Computed values

PBEsol run on MoSi2 (molybdenum disilicide), [1-11] step on the (110) surface, C11b structure, unreconstructed, one layer high, from the vicinal (3 2 -1) surface with terraces 9.8 Å wide, lowest-energy edge termination in PBEsol at midway chemical potentials, whose least coordinated atom is Si with 5 neighbours, stoichiometric (remark: such dipoles came out smaller than the few measured ones) finished: step dipole per period along the edge (positive values lower the work function) = -0.143 D
LDA on rescaled PBEsol geometries run on NiAl (Pm-3m), step along [011] on the Al-ended (100) surface, unreconstructed, one layer high, from the vicinal (6 -1 1) surface with terraces 12.2 Å wide, lowest-energy edge termination in PBEsol at midway chemical potentials, whose least coordinated atom is Al with 7 neighbours, with 1 fewer Al atom per period than the crystal and its terraces would have (remark: such dipoles came out smaller than the few measured ones) finished: step dipole per period along the edge (positive values lower the work function) = -0.195 D
LDA on rescaled PBEsol geometries run on WSi2 (tungsten disilicide), [001] step on the (110) surface, C11b structure, unreconstructed, one layer high, from the vicinal (530) surface with terraces 9.1 Å wide (remark: such dipoles came out smaller than the few measured ones) finished: step dipole per period along the edge (positive values lower the work function) = -0.467 D
RPBE on rescaled PBEsol geometries run on Mo (molybdenum) (Im-3m, cubic), [1-10] step on the (110) surface, obtained from the unreconstructed stepped (5 5 -2) surface with single-layer steps and 7.8 Å terraces (remark: such dipoles came out smaller than the few measured ones) finished: step dipole per period along the edge (positive values lower the work function) = 0.408 D
PBEsol run on Ir (iridium) (Fm-3m, cubic), type-B ledge (close-packed, with a triangular microfacet as its riser) on the (111)-oriented surface, obtained from the unreconstructed stepped (775) surface with single-layer steps and 14.9 Å terraces (remark: such dipoles came out smaller than the few measured ones) finished: step dipole per period along the edge (positive values lower the work function) = 0.229 D
PBEsol run on TiN (titanium nitride) (Fm-3m, cubic), [011] step on the (100) surface, unreconstructed monolayer-high step on vicinal (9 -1 1) with 13.4 Å wide terraces, second most favorable edge termination in PBEsol at the midpoint of the chemical potential range, 3-fold Ti as its least coordinated atom, N-deficient by 0.5 atoms per step repeat compared with bulk plus terraces (remark: such dipoles came out smaller than the few measured ones) finished: step dipole per period along the edge (positive values lower the work function) = -0.189 D
LDA on rescaled PBEsol geometries run on CoSi2 (cobalt disilicide), type-B ledge (close-packed, with a triangular microfacet as its riser) on the (111)-oriented surface, fluorite structure, unreconstructed, full Si-Co-Si trilayer termination, stoichiometric single-layer step on vicinal (553), terrace width 14.1 Å, most stable edge in PBEsol at midpoint chemical potentials, lowest-coordinated edge atom 6-fold Co (remark: rough, as it depends on the slab's thickness; such dipoles came out smaller than the few measured ones) finished: step dipole per period along the edge (positive values lower the work function) = 0.116 D
PBEsol run on RuAl (ruthenium aluminide) (Pm-3m, cubic), [001] step on the (110) surface, single-height step on vicinal (320) with 10.5 Å wide terraces, no reconstruction, PBEsol lowest-energy edge at midpoint chemical potentials, minimum coordination number 8 at Al, 0.5 extra Al atoms per repeat unit with respect to the bulk and terraces (remark: such dipoles came out smaller than the few measured ones) finished: step dipole per period along the edge (positive values lower the work function) = 0.218 D